According to HSE06 on r2SCAN geometries, an In atom (bonded to 5 O at 2.07 to 2.16 Å) in a-InGaZnO₄ obtained at a quenching rate of 3 K ps⁻¹ (pristine, quenched model 2) (remark: such values missed their lab check, which had only other elements; a learned potential made the glass) has a quadrupole coupling C_Q of ¹¹⁵In of 156 MHz.
According to RPBE//rev-vdW-DF2, ring cleavage of surface-bound cyclo[C(CHC)CCCHCHCH] to give the open-chain species CCHCHCHC(C)CHC* on Ru(101̄1) (remark: the barrier may be far too high, as the path may not begin at the reactant's lowest pose) has an activation barrier from the adsorbed reactant of 0.73 eV.
According to r2SCAN+rVV10, a top In atom (originally bonded to 5 O) carrying 3 Cl and 2 CH3CN (the surface has 3 H on its O atoms) on bare bixbyite In2O3(111) (1.78 nm² cell) (remark: a state may be metastable) has a Bader charge of the In atom of 1.87 e, a total Bader charge of the ligands of -1.79 e, an outward displacement of the In atom of 2.66 Å, a length of the In atom's shortest bond to the surface of 2.16 Å and a number of the In atom's remaining bonds to the surface of 1.
At the r2SCAN+rVV10 level, a full inhibitor layer of isopropanol (bound by iPrOH → C3H7O* + ½ H2) on bare Mo(110) (1.54 nm² cell, 3.9 molecules per nm²) (remark: the full layer's count is a toss-up) shows a diameter of the widest opening once the most weakly held molecule is removed of 3.2 Å, a fraction of the surface covered by the molecules' van der Waals spheres of 0.89, a diameter of the widest opening of 1.2 Å and a mean height of the molecules' top atoms above the surface of 4.6 Å.
According to B3LYP-D4/C-PCM, the third transition state in the aqueous cleavage of the Al-O bond of [Al(OH)3-OSi(OH)3]⁻ (a cluster model of a silicate of Al) by HF (3 further explicit waters, etchant at 1 mol/L, a path on which the metal first binds the new group; at this point: Al-O breaks) has a Al-O distance (bond to the leaving group) of 2.542 Å and a magnitude of the imaginary frequency of 67 cm-1.
At the rev-vdW-DF2//r2SCAN+rVV10 level, the reaction Hacac → acac* + H* (by O-H scission, opening one of the surface's Si-O bonds; Hacac = acetylacetone (enol)) on methylated amorphous SiO2 (a model of SiOCH), with 2.8 Si-CH3 and 1.4 OH per nm² (1.45 nm² cell) (remark: not checked against measurements; one patch of a glass that a learned potential made; the slab may have a lower form) shows a reaction energy (from the separated reactants to the adsorbed products) of -0.82 eV.
At the B3LYP-D4/C-PCM level, the second intermediate in the aqueous oxidation of the Ge-Si bond of Ge(GeH3)(SiH3)(OH)-SiH3 (a cluster model of SiGe) by peracetic acid (3 further explicit waters, etchant at 1 mol/L, multistep oxidation; at this point: with the bond whole) shows a Ge-Si distance (bond to the leaving group) of 2.418 Å.
At the HSE06//r2SCAN+rVV10 level, the (0001) surface of β-Si₃N₄ bearing 6.0 OH and 6.0 NH per nm², after 2.0 OH per nm² were replaced by F (1.50 nm² surface cell) (remark: the starting surface has a lower form) shows a highest occupied level of the slab's upper half (relative to vacuum) of -7.24 eV and a lowest unoccupied level of the slab's upper half (relative to vacuum) of -1.13 eV.
At the PBE0-D3(BJ) level, the gas-phase reaction ZnCl(iPr-amd) → ZnCl + iPr-amd (iPr-amd: N,N'-diisopropylacetamidinato) shows a shortest Zn-N distance to the leaving ligand in the reactant of 1.991 Å, a longest Zn-N distance to the leaving ligand in the reactant of 1.997 Å, a total Wiberg-Mayer bond order to the leaving ligand of 0.54, a Bader charge on the leaving ligand in the reactant of -0.52 e and an electronic dissociation energy to unrelaxed fragments of 396 kJ/mol.
At the r2SCAN+rVV10 level, a neutral Sn atom on Si's site in clean Si(001)-2×1 (2.36 nm² cell) shows a mean length of the Sn atom's bonds to the host (in the sixth atomic layer) of 2.53 Å and a mean length of the Sn atom's bonds to the host (in the ninth atomic layer) of 2.53 Å.
At the r2SCAN+rVV10 + harmonic transition-state theory on rescaled rev-vdW-DF2 geometries and vibrations level, out-diffusion of sulfur at the Al-terminated (001) surface of θ-CuAl₂ (1.4 S atoms/nm², from its most stable site 2.15 to 5 Å deep to that on the surface) (remark: not checked against measurements; rough, as the saddle is mainly a motion of other atoms) shows a log10 of the rate constant in s⁻¹ (200 °C) of 6.4, a log10 of the rate constant in s⁻¹ (300 °C) of 7.6 and a log10 of the rate constant in s⁻¹ (400 °C) of 8.4.
At the HSE06 on r2SCAN geometries level, carbon-doped silicon (Fd-3m) with a substitutional dopant concentration of 7.7×10²⁰ cm⁻³ (1.56 at.%) (neutral dopants on a regular lattice, r2SCAN cell of the dopant-free crystal, SOC off) (remark: this method missed its lab check) shows a calculated change in the band gap on doping (between the host-like band edges) of -0.002 eV.